## AlScO3 (space group R-3)
LDA results
remark: doubtful
hole effective mass (harmonic mean over directions): 1.969 m₀

## ordered Mg0.8Zn0.2S0.8Se0.2 (space group R3m)
r²SCAN+rVV10 results
hole effective mass (harmonic mean over directions): 0.472 m₀